[GGA-PBEsol] orthorhombic Mn4CoPt3 (Pmmm): DOS near EF (about ±0.4 eV) = 0.599 states/eV per atom, spin polarization P close to the Fermi level = 20.56 %, largest single-site spin moment (m_max) = 3.666 Bohr magnetons
[HSE] tetragonal AgCd2GaO4 (I-42m) (remark: doubtful: it includes the strain energy of another functional's geometry): enthalpy of formation = -1.13 eV atom⁻¹